Formula; Symmetry; Theory; Result
orthorhombic ZnCaBaTe3; Cmcm; r2SCAN+rVV10 shifted to the HSE06 gap; "a-axis refractive index at 589 nm 2.82; refractive index n_b at 589 nm 2.79; n (E ∥ c, λ = 589 nm) 2.82"
triclinic NiNb3P6O24; P1; r2SCAN+U shifted to the HSE06 gap; "refractive index at 589 nm in a direction 49° from the b axis 1.86; index of refraction at 27° to the a-axis for a wavelength of 589 nm 2.14; principal index of refraction at λ = 589 nm with vibration direction 27° from c 2.23"